Simulation summary

Compound	Symmetry	System	Theory	Remark	Result
SnCaBaO4	Cmc21	-	evGW0@r²SCAN	-	calculated smallest direct gap 4.981 eV
LaCrO4	C2/c	on the lattice of LaMoO4	vdW-DF2	-	net spin moment 0.17 μ_B/atom
VNbTaN3	P3m1	+0.5% biaxial strain in the (0001) plane	r2SCAN	-	DOS within ~0.2 eV of EF 0.087 states/eV per atom; total energy per atom referenced to zero strain 1.175 meV/atom; average in-plane normal stress (+ tensile, − compressive) 3.900 GPa
InAu2Ti3	P4/mmm	at 8 GPa	r2SCAN	-	calculated VBM–CBM gap 0.00 eV
Mo15Nb	Pm-3m	-	PET-OMAD-S (machine-learned potential)	-	atomic volume 15.5 A^3/atom
AgYSe2	P-421m	-	r2SCAN	-	bulk modulus B0 59 GPa
ZnCdSe2	P3m1	-2.4% biaxial strain in the (0001) plane	PET-OMat-S+D3(BJ) (machine-learned potential)	without LO-TO splitting	highest optical phonon frequency at Γ 217 1/cm
B2ClBr5	Pm	at 1 GPa	DSH	-	calculated smallest direct gap 7.047 eV